Calculated properties

Formula, Symmetry, Case, Theory, Remark, Result, measured
zinc-blende MgSe, -, (110)-plane biaxial strain: +3%, DD-r2SCANH, -, calculated E_g (direct) 4.055 eV, "unstrained MgSe (zinc blende, F-43m): band gap = 4.05 eV (300 K)"
SnSi6C, Cm, -, DFT (PBEsol), -, bulk modulus B 97 GPa, -
CaCd2Al2Se6, P1, -, r2SCAN+D3(BJ), -, calculated bandgap 2.17 eV, -
NbS, Pm-3m, -, DFT-LDA, without LO-TO splitting, top zone-centre optical mode 410 cm-1, -